Calculated properties

Q: What does PET-OMat-S (machine-learned potential) give for the vanadium(001) surface in Fd-3m (d_slab = 6.3 Å)?
A: The surface energy is 2.60 J/m².
Experiment gives V (bcc, Im-3m) a mean surface energy of 2.5 J/m².

Task: estimate the DFT (r2SCAN) result for the GeLa6S2Te3(010) surface in C2/m (d_slab = 6.4 Å).
Answer: surface energy 0.81 J/m²

Q: What does hybrid DFT (HSE06) give for the Mo3NbW2(010) surface in Cmmm (d_slab = 14.2 Å) (remark: doubtful: it includes the strain energy of another functional's geometry)?
A: The surface energy is 4.46 J/m².

Q: What does DFT (PBEsol) give for the AlCu3Nb2(10-10) surface in P63/mmc (d_slab = 8.5 Å)?
A: The surface energy is 2.17 J/m².